crystal  space group  theory  result
Ba2LaWO6  P21/c  HSE06  largest sphere-integrated W moment magnitude 0.41 Bohr magnetons
Ag₄ZnGa  No. 62  r2SCAN  absolute value of eQV_zz/h at the gallium nucleus 20.2 MHz; max. NQR freq. (Ga) 10.4 MHz
K₂BaCeS₄  No. 74  HSE06  computed VBM–CBM gap 1.99 eV
LaCuSnSe₂S  No. 63  r2SCAN  formation energy relative to the convex hull 120 meV atom⁻¹; cohesive energy 4.31 eV per atom; ρ_calc 5.73 g cm⁻³; DFT+SOC formation energy -1.122 eV per atom
AuSn₅P₄  No. 139  r2SCAN  reflectance dip wavelength 560 nm; reflectivity at the bottom of the spectral dip 68 %
NbRh5Ga4  P4/mmm  r2SCAN  E_form -0.70 eV per atom
Mg₄PdPt  No. 12  r2SCAN  DOS at EF 0.32 per eV per atom
CrMn₅Co₆  No. 71  r2SCAN  DOS at EF 0.49 per eV per atom
Na₂YScS₄  No. 10  r2SCAN  average electron effective mass 0.78 m0
Ca3Zn8  Immm  r2SCAN  ⟨q_Bader⟩(Ca) 1.38 e; ⟨q_Bader⟩(Zn) -0.52 e
CaAgCrF₆  No. 163  r2SCAN+U  density of states effective mass for electrons 3.1 m0; Nc at 300 K 1.4e+20 cm^-3; gap to the next-higher conduction band in the same spin channel 0.14 eV; energy distance to the bottom of the conduction band of opposite spin 0.28 eV; mh* 7.0 m0; density-of-states mass md* for holes 10 m0
Rb₂MgO₂  No. 72  r2SCAN  mh* (∥ b) 1.6 m0; hole effective mass along c 2.7 m0; mh* (∥ a) 4.0 m0
CaCuZn3  Cmcm  r2SCAN  ħω_p 6.35 eV; vF,rms 7.73 ×10⁵ m/s; ρ·λ 10.2 ×10⁻¹⁶ Ω m²; minimum unscreened plasma frequency 5.72 eV; largest principal plasma frequency 6.72 eV; resistivity–mean free path product along the best axis 8.82 ×10⁻¹⁶ Ω m²
Pb₂Ni(PO₄)₂  No. 14  r2SCAN+U  ⟨q_Bader⟩(Pb) 1.52 e; ⟨q_Bader⟩(Ni) 1.41 e; ⟨q_Bader⟩(P) 3.86 e; ⟨q_Bader⟩(O) -1.52 e
YbAuSn  No. 44  r2SCAN  ⟨q_Bader⟩(Yb) 1.43 e; ⟨q_Bader⟩(Au) -1.20 e; ⟨q_Bader⟩(Sn) -0.22 e
K3Y2PuO6  C2/m  r2SCAN  effective electron mass along a* 16 m0; electron m* (∥ c) 45 m0
ordered Ni₇Ga₀.₅Al₀.₅  No. 123  r2SCAN  total magnetic moment per atom 0.52 Bohr magnetons per atom
Ba₃Pd₂ThO₉  No. 164  r2SCAN shifted to the HSE06 gap  refractive index extrapolated to infinite wavelength 2.66; high-frequency dielectric constant ε∞ 7.09; refractive index at 589 nm 3.08; long-wavelength birefringence 0.010; birefringence value (Δn) at λ = 589 nm 0.110; absorption threshold for vertical transitions at α = 1 μm⁻¹ 1.83 eV
Mg2Pd5As  Pbam  r2SCAN  CIELAB lightness L* 82; CIELAB a* -3; b* (CIELAB color) 4; C* (CIELAB color) 5
Cs2S  P63/mmc  r2SCAN+rVV10  Cs–S nearest-neighbor distance 3.34 Å; shortest Cs–Cs bond length 3.81 Å
Tl₂HfI₄Cl₂  No. 12  r2SCAN+rVV10  in-plane conduction-band effective mass 1.0 m0; density of states effective mass for electrons 1.2 m0; Nc at 300 K 3.5e+19 cm^-3; energy separation to the next conduction band 0.52 eV; mh* 0.94 m0; in-plane hole effective mass 0.85 m0
La₄Rh₂Sn  No. 9  r2SCAN  La–Rh nearest-neighbor distance 2.66 Å; Rh–Sn nearest-neighbor distance 2.84 Å
Sc6MnPd5  Immm  r2SCAN  Sc 3d partial density of states at the Fermi level per eV per Sc atom 0.64; Mn 3d partial density of states at the Fermi level per eV per Mn atom 0.56; Pd 4d partial density of states at the Fermi level per eV per Pd atom 0.17
BaMgHgF₆  No. 74  r2SCAN  density of states effective mass for electrons 0.68 m0; Nc at 300 K 1.4e+19 cm^-3; energy separation to the next conduction band 1.81 eV; mh* 3.4 m0; density-of-states mass md* for holes 6.7 m0; valence band effective density of states Nv at 300 K 4.4e+20 cm^-3